Computed values

| Crystal | Case | Method | Result |
|---|---|---|---|
| Si(001)-2×1, otherwise covered with H, at +1.5% in-plane strain | reaction Cl* + H* → HCl(g) (recombinative desorption; both atoms leave one Si atom) with both atoms from the first of two neighbouring top atoms that aren't dimerised (SiH-Cl and SiH-H), in-plane supercell area 2.44 nm² | r²SCAN+rVV10 | zero-point vibrational energy correction to the barrier height -0.11 eV; change in zero-point energy on reaction to the separated products -0.08 eV |
| α-cristobalite SiO₂(101) surface with a single-silanol density of 4.9 nm⁻² | reaction Hf-O-H* + Ti(OMe)4 → Hf-O-Ti(OMe)3* + MeOH (next cycle's ligand exchange; following O-H* + HfCl4 → O-HfCl3* + HCl and then O-HfCl3* + H2O → O-HfCl2(OH)* + HCl and then O-HfCl2(OH)* + H2O → O-HfCl(OH)2* + HCl and then O-HfCl(OH)2* + H2O → O-Hf(OH)3* + HCl; the grafted Hf is bonded to one O and one OH of the surface), in-plane supercell area 1.63 nm² | r²SCAN+rVV10 | ZPE shift of the forward reaction barrier, from the adsorbed state -0.10 eV; ZPE correction to the apparent activation barrier, measured from the separated reactants -0.06 eV; change in zero-point energy on adsorption, before reaction 0.04 eV; zero-point vibrational energy (ZPVE) correction to the reaction energy between separated reactants and separated products 0.00 eV |